When Ba6SrIr intermetallic (space group C2/c) is calculated with r2SCAN (remark: metallic, and in good metals electrons carry most of the heat), the B/G is 1.61, the longitudinal sound velocity is 2.07 km s⁻¹, the transverse wave speed c_T is 1.21 km s⁻¹, the Debye-averaged speed of sound is 1.34 km s⁻¹, the Debye temp. is 103 K and the minimum lattice contribution to the thermal conductivity is 0.17 W/(m K).